When GaVO4 (space group I-4, No. 82) is calculated with r2SCAN (remark: doubtful), the harmonic average of the effective mass of holes over crystal directions is 5.198 mₑ.
When MgYCuAs2 (space group P3m1, No. 156) is calculated with mBJ, the harmonic average of the effective mass of holes over crystal directions is 0.287 mₑ.
When HfO2 (space group Pmn2_1, No. 31) is calculated with HLE17 (remark: doubtful), the harmonic average of the effective mass of holes over crystal directions is 2.998 mₑ.
We ran r2SCAN on Fe4Ti2SiGe (space group P4/nmm, No. 129) ((2+2) SL) and found that its harmonic average of the effective mass of holes over crystal directions is 0.441 mₑ.
When CsBiS2 (space group R3m, No. 160) is calculated with PBEsol, the harmonic average of the effective mass of holes over crystal directions is 1.379 mₑ.
We ran OFR2 on BaCaO4 (space group Cmme, No. 67) ((2+2) SL) and found that its harmonic average of the effective mass of holes over crystal directions is 2.665 mₑ.
When CdHgC2N4 (space group R-3m, No. 166) ((2+2) SL) is calculated with LDA (remark: doubtful), the harmonic average of the effective mass of holes over crystal directions is 1.043 mₑ.
We ran vdW-DF2 on Rh2BiSbS2 (space group P2_1, No. 4) ((4+4) SL) (remark: doubtful) and found that its harmonic average of the effective mass of holes over crystal directions is 0.424 mₑ.
We ran r2SCAN+D3(BJ) on SiGeSe2S2 (space group P2_1, No. 4) ((2+2) SL) and found that its harmonic average of the effective mass of holes over crystal directions is 0.637 mₑ.
We ran r2SCAN on BaCaZrPbO6 (space group C2/m, No. 12) ((2+2) SL) (remark: doubtful: two programs disagree under PBEsol) and found that its harmonic average of the effective mass of holes over crystal directions is 2.114 mₑ.
When Ag2ScAlO4 (space group P2/m, No. 10) ((3+3) SL) is calculated with LDA, the harmonic average of the effective mass of holes over crystal directions is 1.468 mₑ.
When Tl2K2SeS (space group Pmc2_1, No. 26) ((1+1) SL) is calculated with PBEsol, the harmonic average of the effective mass of holes over crystal directions is 1.720 mₑ.
We ran PBEsol on BaSrOTe (space group P4/nmm) (1 + 1 superlattice) (remark: doubtful: two programs disagree under PBEsol) and found that its harmonic average of the effective mass of holes over crystal directions is 0.755 mₑ.
We ran r2SCAN on Sc2SeSF2 (space group P4mm, No. 99) ((1+1) SL) and found that its harmonic average of the effective mass of holes over crystal directions is 0.514 mₑ.
We ran r2SCAN+D3(BJ) on CuC2N3 (space group Cmcm) (remark: doubtful) and found that its harmonic average of the effective mass of holes over crystal directions is 1.015 mₑ.
When In3GaTeSeS2 (space group Pm, No. 6) ((1+1) SL) is calculated with PBEsol+D3(BJ), the harmonic average of the effective mass of holes over crystal directions is 0.425 mₑ.